When the recoil ejection of F from the surface of monoclinic HfO2(-111), starting from the bare surface, with 2 F put in place of O at 0.8 per nm² (F knocked outward at 0° to the surface normal, no atom higher, 3 F-Hf bonds to the substrate, 1.31 nm² supercell at 0 K) is calculated with DFT (r2SCAN) (remark: on a coarse k-mesh that may miss the band edges), the calculated VBM–CBM gap of the slab before the recoil kick is 4.59 eV.

When InP(100) [F-43m, cubic] (slab thickness 20.7 Å, stepped termination, in-plane cell 5.91 Å × 5.91 Å) is calculated with DFT (r2SCAN) (remark: the clean faces are a reconstruction, which may need heat to form; may depend on the slab's thickness; on a k-mesh that may miss the band edges), the calculated slab Eg (incl. surface states) is 1.34 eV.